At the r2SCAN meta-GGA level, orthorhombic Ti4AuAg in Cmmm, orthorhombic shows a DOS near EF (about ±0.2 eV) of 0.515 states/eV per atom.